Task: estimate the PET-OMAD-S (machine-learned potential) result for ScGe₂ (space group Cmcm) (under biaxial strain of -2.4% in the (001) plane).
Answer: volume 17 Å³/atom

Task: estimate the GGA-PBEsol result for NbVB₂ (space group P-1).
Answer: volume 10 Å³/atom